First-principles data

| crystal | symmetry | system | theory | remark | surface energy [J/m²] |
|---|---|---|---|---|---|
| HfZn₂Al (0 0 1) | P4/mmm | - | DFT-PBEsol | - | 1.9 |
| Ca₂Au₃As (0 0 1) | Cmce | - | DFT-r2SCAN | - | 0.9 |
| Mg₇Ag₂ (011̄2) | P3̄m1 | - | DFT-r2SCAN | - | 0.8 |
| BaCu₉Si₄ (1 0 1) | I4/mcm | - | DFT-r2SCAN | - | 1.4 |
| Th2Cu2Sn | Cmmm | (041) surface | DFT-r2SCAN | - | 1.2 |
| TaFeB (101̄0) | P6̄2m | - | DFT-r2SCAN | - | 3.5 |
| CdZn3Se4 | Pmn21 | (230) surface | r²SCAN+rVV10 | - | 0.5 |
| ErPdTl (112̄1) | P6̄2m | - | DFT-r2SCAN | - | 1.1 |
| Ti₈C₄O₃ (0 0 1) | C2/m | - | DFT-r2SCAN | - | 1.8 |
| Ba₄Ga₃Si (0 0 1) | Pmm2 | - | DFT-r2SCAN | - | 0.3 |
| BaSrZnTeO₆ (1 1 1) | F4̄3m | - | DFT-r2SCAN | - | 1.0 |
| TaBO4 | I41/amd | (112) surface | DFT-r2SCAN | - | 1.1 |
| wurtzite-derived Zn₃WN₄ (2 3 0) | - | - | DFT (LDA) | - | 1.2 |
| MgAl10O16 | Cm | (100) surface | DFT-r2SCAN | - | 1.3 |
| bismuth scandium oxide (112̄3) | R3c | - | DFT-r2SCAN | - | 1.1 |
| ordered Ge₀.₇₅Si₀.₂₅O₂ (101̄0) | P3₂21 | - | DFT-r2SCAN | perhaps lowered by a distortion | 1.6 |